{"compound": "InGaZnO₄ with an amorphous structure", "system": "O atom (bonded to 2 In and 1 Ga; 3.40 Å from the defect) at an O vacancy holding one H (charge +1; as H on metal; the missing O was bonded to 1 In, 1 Ga and 1 Zn; nearest metals Ga at 1.8 Å, Zn at 2.1 Å, In at 2.4 Å, Zn at 3.0 Å and Ga at 3.5 Å)", "method": "HSE06 on r2SCAN geometries", "remark": "such values missed their lab check; a learned potential made the glass; includes a lasting rearrangement of the glass", "¹⁷O quadrupole coupling constant (C_Q) [MHz]": 7.03}
{"compound": "one K atom on free-standing graphene with a six-atom hole (one ring)", "method": "HSE06+rVV10 on r2SCAN+rVV10 geometries", "remark": "the same calculation in r2SCAN+rVV10 missed its lab check", "adsorption energy at the most stable site, relative to the isolated atom (positive = bound) [eV]": 3.10, "energy at the penetration transition state, referenced to the free atom [eV]": -3.03, "most favorable site energy, adatom on the perfect sheet as reference [eV]": -1.76, "transition-state energy for passing through the sheet, relative to an adatom on the pristine sheet [eV]": -1.69}